At the PET-OMat-S (machine-learned potential) level, Ti2VNi3 in R-3m shows an energy of formation of -0.30 eV/atom.
According to SevenNet-l3i5 (machine-learned potential), Ta8Nb3 in C2/m has an energy of formation of -0.01 eV/atom.
According to CAM-B3LYP, K2GeClBr5 in I4mm has a calculated smallest direct gap of 4.723 eV.
At the SG4 level, Sr5Bi2OSe in P4/mmm shows an elastic Debye temperature of 226.9 K.
At the r2SCAN meta-GGA level, Pd9AgBi2 in P4/mmm (pressure: 8 GPa) shows a density of states within about 0.4 eV of the Fermi level of 0.571 states/eV per atom.
According to r2SCAN+SOC, LaPtGe2Si in I4mm has an energy of formation of -0.81 eV/atom.
At the DFT (PBEsol) level, FeNiAg2 in P4mm (constrained to the FeNiCu2 lattice) shows a net moment of 0.70 μB/atom.
At the HSE06 hybrid DFT level, Sc3VN4 in P2/c shows a calculated band gap of 0.00 eV.
At the HSE06 hybrid DFT level, Rb2LaYO4 in P2/m (constrained to the K2LaYO4 lattice) shows a calculated smallest direct gap of 4.543 eV and a median energy of the optical transitions of 11.35 eV.
According to MACE-MPA-0 (machine-learned potential), TaNbS5 in P4/nmm (remark: doubtful: it relaxed to a cell whose proportions differ from the given one's by over 8%) has a shear modulus (Hill average) of 14.40 GPa, a Young's modulus (Hill average) of 38.10 GPa, an elastic constant C11 of 65.39 GPa, an elastic constant C12 of 32.48 GPa, an elastic constant C13 of 22.69 GPa and an elastic constant C33 of 45.00 GPa.
According to DFT (PBEsol), TiTaRe3 in Fmm2 (-3.6% isotropic strain within the (001) plane) has a volume of 14.6 Å³/atom.
According to HSEsol, In4Al2P5As in P3m1 (-0.8% isotropic strain within the (0001) plane) has a calculated smallest direct gap of 1.478 eV.